| Crystal | Symmetry | Theory | Cu-3d N(EF) per eV per Cu atom | P-3p N(EF) per eV per P atom |
|---|---|---|---|---|
| RbCu4P2 | R-3m | DFT-r2SCAN | 0.15 | 0.40 |